DFT results

In in place of one Ti atom 5.1 Å below the Si/Ti-terminated TiSi(210) surface, axes b < c < a by rev-vdW-DF2 → height of In above the clean surface's top atoms -5.13 Å, displacement of In from the lattice site 0.12 Å, distance from In to the nearest Si 2.60 Å, distance from In to the nearest Ti 3.14 Å, Bader charge of In 0.38 e, largest displacement of a host atom 0.17 Å
In in place of one Ti atom 3.8 Å below the Si/Ti-terminated Ti5Si3(0001) surface by rev-vdW-DF2 → height of In above the clean surface's top atoms -3.74 Å, displacement of In from the lattice site 0.11 Å, distance from In to the nearest Ti 2.67 Å, distance from In to the nearest Si 2.70 Å, Bader charge of In -0.03 e, largest displacement of a host atom 0.15 Å